Task: estimate the HSE result for a complex of a F substitutional on O and a Ba substitutional on Hf (F_O–Ba_Hf) in monoclinic HfO2 (charge 0, spin 1/2, on the O site with 3 Hf at a mean 2.08 Å, about C1 symmetry, nucleus: Hf with 7 O at 2.00 to 2.76 Å, 2.76 Å from the atom with the most spin) (remark: this charge is never the stable one).
Answer: integrated spin magnetization in the atom's Voronoi volume -0.011 electrons, N_p↑ − N_p↓ in the atom's PAW sphere -0.001 electrons and integrated d spin density inside the atomic PAW sphere -0.009 electrons